Calculated properties

compound & system & theory & mean distance from P to 4 N neighbours (for the defect's P) [Å] & net spin moment [μB] \\
\hline
beta-silicon nitride & substitutional P impurity at the Si site, charge state +1, Cs symmetry & r2SCAN meta-GGA & 1.660 & 0 \\